We ran RPBE against the same structure on CaCu<sub>2</sub>S<sub>2</sub> [I4<sub>1</sub>/amd, tetragonal] (compare: structure) and found that its relative energy ΔE<sub>RPBE</sub> with respect to the trial's reported lower-energy structure is -10 meV/atom.

When HoSeF [P4/nmm, tetragonal] (compare: structure) is calculated with RPBE against the same structure, the relative energy ΔE<sub>RPBE</sub> with respect to the trial's reported lower-energy structure is 78 meV/atom.

We ran RPBE against the same structure on PbMnO<sub>3</sub> [R-3m, rhombohedral] (compare: structure) and found that its relative energy ΔE<sub>RPBE</sub> with respect to the trial's reported lower-energy structure is 93 meV/atom.

We ran RPBE against the same structure on Gd(OH)<sub>3</sub> [P2<sub>1</sub>, monoclinic] (compare: structure) and found that its relative energy ΔE<sub>RPBE</sub> with respect to the trial's reported lower-energy structure is 12 meV/atom.

When ThTe2 [P-3m1] (compare: structure) is calculated with RPBE against the same structure, the relative energy ΔE<sub>RPBE</sub> with respect to the trial's reported lower-energy structure is -72 meV/atom.